DFT results

compound	space group	case	functional	remark	result	experimental value
ordered In<sub>0.5</sub>Ga<sub>0.5</sub>P<sub>0.5</sub>As<sub>0.5</sub>	No. 160	neutral Ga interstitial (Ga<sub>i</sub>), +1.5% biaxial strain in the (0001) plane of the ordered structure, 28-atom supercell, referenced to the pure elements	MACE-MPA-0 (machine-learned potential)	-	defect formation energy 2.14 eV	-
zirconium tin sulfide ZrSnS<sub>4</sub>	No. 156	-	PBE+D3(BJ)	-	theoretical widest gap near the Fermi level 0.901 eV; theoretical gap between filled and empty levels 0.901 eV	-
TiSnS2Se2	P2/m	-	PBE+D3(BJ)	-	lattice constant a 5.682 Å; lattice constant b 3.577 Å; lattice constant c 6.452 Å; density 4.923 g/cm³; mean distance to the nearest neighbour 2.527 Å; β of the conventional cell 91.87 °	-
LiCu2Cd	P63/mmc	-	PBEsol	-	volume 14.6 Å³ per atom	-
WGeSi	No. 8	(010) facet, 6.9 Å slab	PET-OMat-S (machine-learned potential)	-	surface energy 1.74 J/m²	-
yttrium scandium indium nitride Y<sub>2</sub>Sc<sub>2</sub>InN<sub>5</sub>	No. 12	neutral Sc antisite on the Y site (Sc<sub>Y</sub>), supercell size: 30 atoms, reference: pure elements	PW91	doubtful: it includes the strain energy of another functional's geometry	defect formation energy -0.48 eV	-
cesium barium iodide CsBaI<sub>3</sub>	No. 62	-	vdW-DF-C09	doubtful: the result may have an error that comes from the set-up or the analysis	mean electron mass 0.65 electron masses	-
LiCo<sub>2</sub>S<sub>2</sub>O<sub>2</sub>	No. 8	-	PW91	-	density of states within about 0.4 eV of the Fermi level 0.602 states/eV per atom	-
HgMgSeTe	R3m	(11-20) surface, 13.5 Å film	MACE-MPA-0+D3(BJ) (machine-learned potential)	-	surface energy 0.33 J/m²	-
Pd	Fm-3m	(111) surface, 11.2 Å film	PET-OMat-S (machine-learned potential)	-	surface energy 1.27 J/m²	Pd (fcc, Fm-3m): mean surface energy = 2.1 J/m²
ordered Hf<sub>0.5</sub>Zr<sub>0.5</sub>S<sub>2</sub>	No. 10	neutral S interstitial (S<sub>i</sub>), supercell size: 24 atoms, reference: pure elements	PBE+D3(BJ)	-	defect formation energy 1.26 eV	-
GeSiC	No. 12	(010) facet, 5.1 Å slab	r²SCAN	-	work function 4.61 eV	-
GeSiO4	C2221	(110) surface, 10.2 Å film	LDA	-	surface energy 1.28 J/m²	-
MgZnGe2O6	R3	Ga substituting for Ge (site 2 of 2), 12.5% Ga	PBE	-	theoretical widest gap near the Fermi level 2.692 eV; theoretical gap between filled and empty levels 0.000 eV	-
WTeS	No. 12	-	HSE06	-	theoretical band gap 1.19 eV	-
PdNi4	C2/m	-	MEAM (force field)	-	volume 11.8 Å³ per atom	-
ordered InAs<sub>0.5</sub>Sb<sub>0.5</sub>	No. 156	neutral Cu at an interstitial site (Cu<sub>i</sub>), supercell size: 36 atoms, reference: pure elements	r²SCAN	doubtful	defect formation energy 1.31 eV	-
tantalum disilicide	No. 151	-	PBE	-	density of states within about 0.4 eV of the Fermi level 0.306 states/eV per atom	-
iron dichloride	No. 166	-	LDA	-	density of states within about 0.2 eV of the Fermi level 0.828 states/eV per atom; mean Fermi velocity 1.390 10⁵ m/s; spin polarisation near the Fermi level -100 %; largest spin moment on one atom 3.387 μB	ordered moment = 4.5 μB (CdCl2 type, for Fe, extrapolated to 0 K)
HgSbTe2	P-6m2	-	PBE	-	energy of formation 0.05 eV per atom	-
Na<sub>3</sub>AgSb<sub>4</sub>Se<sub>7</sub>S	No. 8	-	r²SCAN+D3(BJ)	doubtful: it includes the strain energy of another functional's geometry	energy of mixing from Ag4Sb4Se7S and Na4Sb4Se7S in the R3m structure 4.621 meV/atom	-
CuClBr	Cm	sheet, 1 layer	PBE+D3(BJ)	doubtful	work function 6.55 eV	-
radium	-	(110)-oriented film, t ≈ 11 Å, outermost Ra atoms replaced with Hf	PBEsol	-	work function 3.57 eV	-
dizirconium silicide	No. 140	(101) facet, 8.2 Å slab	PET-MAD-S 1.6 (machine-learned potential)	-	surface energy 2.04 J/m²	-
ordered Mg<sub>0.25</sub>Cd<sub>0.5</sub>Zn<sub>0.25</sub>O	No. 156	neutral Cd antisite on the Mg site (Cd<sub>Mg</sub>), supercell size: 32 atoms, reference: pure elements	SevenNet-l3i5 (machine-learned potential)	-	defect formation energy 3.12 eV	-
GaAl<sub>2</sub>PAs<sub>2</sub>	No. 156	(11-20) facet, 4.0 Å slab	PBE+D3(BJ)	-	electron affinity 3.70 eV	-
TiMoN2	P-3m1	-	SevenNet-l3i5 (machine-learned potential)	-	elastic constant C44 59.19 GPa	-
intermetallic MnCo	No. 187	(11-20) facet, 8.5 Å slab	PET-OMat-S (machine-learned potential)	-	surface energy 2.77 J/m²	-
face-centered cubic metallic silver	-	(001) facet, 6.2 Å slab	EAM (force field)	-	surface energy 0.70 J/m²	Ag (Fm-3m): mean surface energy = 1.14 J/m² (crystal-vapour)
nickel platinum fluoride NiPtF<sub>6</sub>	No. 148	-	PBE	-	largest spin moment on one atom 1.727 μB	-
In<sub>4</sub>AlN<sub>2</sub>Sb<sub>3</sub>	No. 8	substitutional Te impurity at the Sb site (Te<sub>Sb</sub>) (next to 4 In), substitution level 1/9	r²SCAN	doubtful: it includes the strain energy of another functional's geometry	substitution energy -0.68 eV	-
molybdenum rhenium sulfide MoReS<sub>4</sub>	No. 8	two-dimensional crystal, 1-layer	MS2	-	theoretical band gap 0.00 eV	-